Calculated properties

AM05 predicts that tetragonal LaSb2 in P4/nmm has a density of states within about 0.4 eV of the Fermi energy of 0.654 states/eV per atom.
r2SCAN meta-GGA gives orthorhombic InAl3Ru2Ag in Amm2 an average volume per atom of 15.5 Å3/atom.
SCAN0 predicts that triclinic C28H12F4N4O2S2 in P-1 (at 1 GPa) has a calculated minimum vertical band gap of 1.537 eV.
PET-MAD-S 1.6 (machine-learned potential) gives Sr4GaSi3 in Pmm2 (-0.5% uniaxial strain along [001]) an average volume per atom of 28.4 Å3/atom.